DFT results

ordered In0.2Ga0.6Al0.2P (P1, no. 1), neutral aluminum-on-gallium antisite (site 2 of 3), relative to the pure elements, supercell of 40 atoms / r2SCAN+SOC (remark: doubtful: it includes the strain energy of another functional's geometry) / defect formation energy: -0.45 eV
Pt2Cu5Zn (Pbam), neutral Zn-on-Pt antisite, 32-atom cell, from the pure elements / MACE-MPA-0 (machine-learned potential) / defect formation energy: 0.65 eV
Y3Sc4AlN8 (P2, no. 3), neutral aluminum-on-scandium antisite (site 4 of 4), relative to the pure elements, supercell of 32 atoms / WC (remark: doubtful: it includes the strain energy of another functional's geometry) / defect formation energy: 2.25 eV
RbKMgH4 (I4mm, no. 107), neutral rubidium-on-potassium antisite, relative to the pure elements, supercell of 63 atoms / DFT-r2SCAN / defect formation energy: 0.06 eV
ordered AlP0.5As0.25Sb0.25 (Amm2, no. 38), neutral arsenic-on-antimony antisite, relative to the pure elements, supercell of 48 atoms / PET-OMat-S (machine-learned potential) / defect formation energy: -1.01 eV
ordered InTe0.375Se0.5S0.125 (Pm, no. 6), neutral interstitial oxygen atom, relative to the pure elements, supercell of 32 atoms / HSE06+D3(BJ) (remark: doubtful: it includes the strain energy of another functional's geometry) / defect formation energy: -1.71 eV
Lu2Te3 (lutetium(III) telluride) (R-3, no. 148), neutral interstitial copper atom, Te-rich environment, 30 atoms per supercell / DFT-PBEsol / defect formation energy: 0.88 eV
CaCu4In8 (C2/m), neutral Cu vacancy, 26-atom cell, from the pure elements / DFT (LDA) (remark: doubtful: it includes the strain energy of another functional's geometry) / defect formation energy: -0.11 eV
AlB3P3As (Pm, no. 6), neutral arsenic vacancy, relative to the pure elements, supercell of 32 atoms / DFT (LDA) (remark: doubtful: it includes the strain energy of another functional's geometry) / defect formation energy: 2.93 eV
ordered ZnSe0.75Te0.25 (Amm2, no. 38), neutral zinc vacancy (next to 3 Se and 1 Te), relative to the pure elements, supercell of 32 atoms / DFT-PBEsol / defect formation energy: 2.61 eV
Mg4AuCu (I422, no. 97), neutral gold-on-magnesium antisite, relative to the pure elements, supercell of 48 atoms / DFT (LDA) (remark: doubtful: it includes the strain energy of another functional's geometry) / defect formation energy: -0.14 eV
Co2PtNi2Al3 (Cmmm, no. 65), neutral nickel-on-platinum antisite, relative to the pure elements, supercell of 32 atoms / DFT-HSE06 (remark: doubtful: it includes the strain energy of another functional's geometry) / defect formation energy: 0.59 eV
BaPd6Si4 (P-6m2), neutral Si vacancy (9-fold site), 33-atom cell, from the pure elements / DFT-r2SCAN / defect formation energy: 1.80 eV
Mg2Ga (P31m, no. 157), neutral magnesium-on-gallium antisite (site 2 of 2), Ga-rich environment, 54 atoms per supercell / DFT-r2SCAN (remark: doubtful: the cells may differ in a second way, such as a distortion that only some of them made, so their differences needn't come from the stated change) / defect formation energy: 0.93 eV
Zr6SnBi2 (P31m, no. 157), neutral zirconium vacancy (11-fold site), relative to the pure elements, supercell of 27 atoms / DFT-HSE06 (remark: doubtful: it includes the strain energy of another functional's geometry) / defect formation energy: 2.15 eV
AlGeTe3, neutral tellurium vacancy in a sheet, relative to the pure elements, supercell of 40 atoms / DFT-HSE06 (remark: doubtful: it includes the strain energy of another functional's geometry) / defect formation energy: 1.08 eV